Simulation summary

Task: estimate the HSE06 result for interstitial Ta in diamond cubic Si [Fd-3m] (in its lowest form at each charge) (remark: the spin is unsure).
Answer: one third of the trace of the isotropic elastic dipole tensor, Tr(P)/3, in the +1 charge state with the Fermi energy at the valence-band edge (positive if the defect expands the lattice) 5.4 eV

Q: What does PBEsol give for Sn on Al's site in B2 NiAl [Pm-3m] (remark: not checked against measurements)?
A: The triply degenerate eigenvalue of the elastic dipole tensor (> 0 for dilatation of the crystal) is 7.8 eV.